crystal & symmetry & system & method & remark & result \\
\hline
Sr$_{2}$LiNSe & P4/mmm, No. 123 & lattice parameters set to LiSr$_{2}$NTe values & DFT-r2SCAN & - & mean distance to the nearest neighbour 2.592 Å; mean distance from the Se site to its 12 nearest neighbours 3.511 Å \\
Pt$_{2}$TiS$_{2}$Se$_{4}$ & Cm, No. 8 & lattice parameters set to ZrPt$_{2}$S$_{2}$Se$_{4}$ values & r2SCAN+D3(BJ) & - & mean distance to the nearest neighbour 2.446 Å; mean distance from the Ti site to its 6 nearest neighbours 2.522 Å \\
ZnHg$_{2}$BeTe$_{4}$ & R3m, No. 160 & (10-10) biaxial strain, ε$_{∥}$ = +2.4%, ε$_{⊥}$ = 0 & DFT-r2SCAN & - & mean distance to the nearest neighbour 2.679 Å; shortest distance from Te to its first shell of neighbours 2.475 Å; longest distance from Te to its first shell of neighbours 2.861 Å \\
Ni2PdSn & Cmcm & on the lattice of Ni2AuSn & DFT-r2SCAN & - & mean distance to the nearest neighbour 2.611 Å; mean distance from the Pd site to its 14 nearest neighbours 2.845 Å \\
3R-MoS$_{2}$ & R3m, No. 160 & (0001) biaxial strain, ε$_{∥}$ = -2.4%, ε$_{⊥}$ = 0 & rev-vdW-DF2 & - & mean distance to the nearest neighbour 2.395 Å; shortest distance from S to its first shell of neighbours 2.395 Å; longest distance from S to its first shell of neighbours 2.396 Å \\
Al$_{5}$InN$_{4}$As$_{2}$ & R3, No. 146 & (0001) biaxial strain, ε$_{∥}$ = +2.4%, ε$_{⊥}$ = 0 & DFT-r2SCAN & - & mean distance to the nearest neighbour 2.012 Å; shortest distance from N to its first shell of neighbours 1.855 Å; longest distance from N to its first shell of neighbours 1.965 Å \\
YHfNbO6 & P-31c & on the lattice of LaHfNbO6 & DFT-r2SCAN & - & mean distance to the nearest neighbour 2.070 Å; mean distance from the Y site to its 6 nearest neighbours 2.406 Å \\
CoTa$_{4}$Si & I422, No. 97 & +1.6% uniaxial deformation along [110], cell otherwise fixed & DFT-r2SCAN & - & mean distance to the nearest neighbour 2.590 Å; shortest distance from Co to its first shell of neighbours 2.487 Å; longest distance from Co to its first shell of neighbours 2.652 Å \\
ZnHg$_{3}$Se$_{4}$ & R3m, No. 160 & (11-20) biaxial strain, ε$_{∥}$ = +2%, ε$_{⊥}$ = 0 & DFT-r2SCAN & - & mean distance to the nearest neighbour 2.623 Å; shortest distance from Hg to its first shell of neighbours 2.688 Å; longest distance from Hg to its first shell of neighbours 2.702 Å \\
Bi$_{4}$AuIn$_{3}$ & I-42m, No. 121 & lattice parameters set to In$_{3}$AuSb$_{4}$ values & DFT-r2SCAN & - & mean distance to the nearest neighbour 2.747 Å; mean distance from the Bi site to its 4 nearest neighbours 2.799 Å \\
Au$_{3}$Nb & P6$_{3}$/mmc, No. 194 & lattice parameters set to NbPd$_{3}$ values & DFT-r2SCAN & - & mean distance to the nearest neighbour 2.746 Å; mean distance from the Au site to its 12 nearest neighbours 2.788 Å \\
BaSr2AlO & P4/mmm & on the lattice of BaSr2InO & DFT-r2SCAN & - & mean distance to the nearest neighbour 2.848 Å; mean distance from the Al site to its 12 nearest neighbours 3.754 Å \\
Se & I4/mmm, No. 139 & - & rev-vdW-DF2 & doubtful & mean distance to the nearest neighbour 2.241 Å; mean distance from the Se site to its first shell of neighbours 2.241 Å \\
ZnMgO$_{2}$ & I4$_{1}$/amd, No. 141 & -2.4% uniaxial deformation along [001], cell otherwise fixed & DFT-r2SCAN & - & mean distance to the nearest neighbour 2.062 Å; shortest distance from Mg to its first shell of neighbours 2.045 Å; longest distance from Mg to its first shell of neighbours 2.114 Å \\
RuCaO$_{4}$ & I4$_{1}$/a, No. 88 & (001) biaxial strain, ε$_{∥}$ = +1%, ε$_{⊥}$ = 0 & DFT-HSE06 & - & mean distance to the nearest neighbour 1.883 Å; shortest distance from O to its first shell of neighbours 1.762 Å; longest distance from O to its first shell of neighbours 1.762 Å \\
Cs2SrCdBi2 & P-4m2 & on the lattice of Cs2SrMgBi2 & DFT-r2SCAN & - & mean distance to the nearest neighbour 3.529 Å; mean distance from the Cd site to its 4 nearest neighbours 3.259 Å \\
HgCdCaF$_{6}$ & Imm2, No. 44 & lattice parameters set to SrCaHgF$_{6}$ values & DFT-r2SCAN & - & mean distance to the nearest neighbour 2.404 Å; mean distance from the Cd site to its 8 nearest neighbours 2.401 Å \\
GaTaY & P4/nmm, No. 129 & lattice parameters set to ScTaGa values & DFT-r2SCAN & - & mean distance to the nearest neighbour 2.784 Å; mean distance from the Y site to its 9 nearest neighbours 3.057 Å \\
Ba$_{2}$GeO$_{4}$ & Ama2, No. 40 & - & DFT-r2SCAN & doubtful: two programs disagree under PBEsol & mean distance to the nearest neighbour 1.992 Å \\
Zn$_{3}$Se$_{2}$Te & Imm2, No. 44 & (001) biaxial strain, ε$_{∥}$ = +3%, ε$_{⊥}$ = 0 & DFT-r2SCAN & - & mean distance to the nearest neighbour 2.529 Å; shortest distance from Zn to its first shell of neighbours 2.501 Å; longest distance from Zn to its first shell of neighbours 2.687 Å \\
Ni$_{2}$ReCa$_{2}$ & C2/m, No. 12 & lattice parameters set to Ca$_{2}$MnNi$_{2}$ values & DFT-PBEsol & - & mean distance to the nearest neighbour 2.617 Å; mean distance from the Re site to its 4 nearest neighbours 2.407 Å \\
BaB$_{2}$SiTe$_{6}$ & P1, No. 1 & lattice parameters set to BaB$_{2}$SiSe$_{6}$ values & DFT-HSE06 & - & mean distance to the nearest neighbour 2.333 Å; mean distance from the Te site to its 2 nearest neighbours 2.274 Å \\
Al3Si & Pm-3m & on the lattice of Al3Ge & DFT-r2SCAN & - & mean distance to the nearest neighbour 2.859 Å; mean distance from the Si site to its 12 nearest neighbours 2.859 Å \\
HfB & Pnma, No. 62 & lattice parameters set to TiB values & DFT-r2SCAN & - & mean distance to the nearest neighbour 2.083 Å; mean distance from the Hf site to its 7 nearest neighbours 2.388 Å \\